Calculated properties

When a Zn atom (bonded to 4 O; 2.77 Å from the defect) at interstitial H (charge -1; as a hydroxyl; nearest metals Ga at 2.3 Å, Zn at 2.5 Å, Zn at 2.8 Å, Ga at 2.9 Å and In at 2.9 Å) in amorphous In-Ga-Zn oxide (In:Ga:Zn = 2:3:1) is calculated with HSE06 on r2SCAN geometries (remark: such values missed their lab check; a learned potential made the glass; it may ionize in a larger cell; metals trap two of the electrons, and in HSE06 such forms are almost never as stable as charge +1), the ⁶⁷Zn NQCC (C_Q) is -17.3 MHz.
When a Zn atom (bonded to 5 O; 3.94 Å from the defect) at an O vacancy holding two H (charge 0; as two H on metals; the missing O was bonded to 1 In and 3 Zn; nearest metals Zn at 1.9 Å, Zn at 2.0 Å, In at 2.1 Å, Zn at 2.7 Å and Zn at 2.9 Å) in a-In-Zn-O (cation ratio In:Zn = 1:2) is calculated with HSE06 on r2SCAN geometries (remark: such values missed their lab check; a learned potential made the glass; the sign means little, as η is near 1), the ⁶⁷Zn NQCC (C_Q) is 8.0 MHz.
We ran HSE06 on r2SCAN geometries on a Zn atom (bonded to 4 O; 3.05 Å from the defect) at interstitial H (charge +1; as a hydroxyl; nearest metals Ga at 2.4 Å, Zn at 2.6 Å, Ga at 2.6 Å, Zn at 3.1 Å and Ga at 3.1 Å) in amorphous Ga-Zn oxide (Ga:Zn = 5:1) (remark: such values missed their lab check; a learned potential made the glass; includes a lasting rearrangement of the glass) and found that its ⁶⁷Zn NQCC (C_Q) is -15.4 MHz.
When a Zn atom (bonded to 5 O at 2.00 to 2.11 Å) in amorphous In-Zn oxide (In:Zn = 2:1) (defect-free, quenched sample 6) is calculated with r2SCAN with semicore states (remark: such values missed their lab check; a learned potential made the glass), the ⁶⁷Zn NQCC (C_Q) is 11.7 MHz.